| compound | symmetry | theory | computed band gap [eV] |
|---|---|---|---|
| Al1 O3 Rh1 | R3c | HSE | 3.61 |
| AlB4P4N | R3m | DD-r2SCANH | 2.02 |